Simulation summary

Q: What does hybrid DFT (HSE06) give for Cr substituting for Cu in delafossite LaCuO2 [R-3m] (1 in 8)?
A: The lattice constant a is 3.830 Å, the c-axis lattice parameter is 17.18 Å, the ⟨dNN⟩ (dopant site, 2-fold coordination) is 1.933 Å and the relative change in volume per atom is 0.606 %.